## rhombohedral Rh₂Nb₃Ta₃ (No. 155)
r²SCAN results
Im ε_inter at ħω = 0.5 eV: 98
Im ε_inter at ħω = 0.75 eV: 76
Im ε_inter at ħω = 1 eV: 56
Im ε_inter at ħω = 1.25 eV: 50
Im ε_inter at ħω = 1.5 eV: 51
Im ε_inter at ħω = 2 eV: 36

## tetragonal Ni₄Sc₅Y (No. 123)
r²SCAN results
Im ε_inter at ħω = 0.5 eV: 34
Im ε_inter at ħω = 0.75 eV: 27
Im ε_inter at ħω = 1 eV: 19
Im ε_inter at ħω = 1.25 eV: 15
Im ε_inter at ħω = 1.5 eV: 11
Im ε_inter at ħω = 2 eV: 9.3

## tetragonal InPd₆La (No. 123)
r²SCAN results
Im ε_inter at ħω = 3 eV: 15
Im ε_inter at ħω = 5 eV: 7.8

## cubic ZnAgPdMg (No. 216)
r²SCAN results
Im ε_inter at ħω = 3 eV: 4.4
Im ε_inter at ħω = 5 eV: 4.6

## NiCu5In2 (P4/mmm)
r²SCAN results
Im ε_inter at ħω = 3 eV: 9.2
Im ε_inter at ħω = 5 eV: 7.3

## orthorhombic YbLiAs (No. 62)
r²SCAN results
Im ε_inter at ħω = 0.5 eV: 13
Im ε_inter at ħω = 0.75 eV: 12
Im ε_inter at ħω = 1 eV: 8.1
Im ε_inter at ħω = 1.25 eV: 7.0
Im ε_inter at ħω = 1.5 eV: 3.5
Im ε_inter at ħω = 2 eV: 3.3

## tetragonal TaZr₂Ge₂ (No. 127)
r²SCAN results
Im ε_inter at ħω = 0.5 eV: 47
Im ε_inter at ħω = 0.75 eV: 30
Im ε_inter at ħω = 1 eV: 30
Im ε_inter at ħω = 1.25 eV: 29
Im ε_inter at ħω = 1.5 eV: 23
Im ε_inter at ħω = 2 eV: 16

## tetragonal Pd₄YCa₃ (No. 123)
r²SCAN results
Im ε_inter at ħω = 0.5 eV: 29
Im ε_inter at ħω = 0.75 eV: 46
Im ε_inter at ħω = 1 eV: 47
Im ε_inter at ħω = 1.25 eV: 31
Im ε_inter at ħω = 1.5 eV: 18
Im ε_inter at ħω = 2 eV: 7.5

## Ag5Au (Cmmm)
r²SCAN results
Im ε_inter at ħω = 0.5 eV: 68
Im ε_inter at ħω = 0.75 eV: 14
Im ε_inter at ħω = 1 eV: 5.6
Im ε_inter at ħω = 1.25 eV: 2.8
Im ε_inter at ħω = 1.5 eV: 1.6
Im ε_inter at ħω = 2 eV: 0.67

## monoclinic Ru₂Ca₂Si₂B (No. 12)
r²SCAN results
Im ε_inter at ħω = 0.5 eV: 29
Im ε_inter at ħω = 0.75 eV: 19
Im ε_inter at ħω = 1 eV: 16
Im ε_inter at ħω = 1.25 eV: 20
Im ε_inter at ħω = 1.5 eV: 17
Im ε_inter at ħω = 2 eV: 13

## tetragonal NiCoTi₂ (No. 123)
r²SCAN results
Im ε_inter at ħω = 3 eV: 26
Im ε_inter at ħω = 5 eV: 12

## tetragonal SnCo₄Sc₅ (No. 123)
r²SCAN results
Im ε_inter at ħω = 3 eV: 18
Im ε_inter at ħω = 5 eV: 8.7